Simulation summary

## Ga₂Al₃SbAs₄ [I4̄m2]
LDA results
conduction-band effective mass: 0.07 m_0

## Ti₃SiO₈ [C2/m]
mBJ results
conduction-band effective mass: 1.10 m_0

## orthorhombic MgSiN2 [Pna21], +2% biaxial strain in the (010) plane, other dimensions held
RPBE results
conduction-band effective mass: 0.34 m_0

## monoclinic sodium hydroxide, -1% isotropic strain within the (001) plane
r²SCAN results
conduction-band effective mass: 0.51 m_0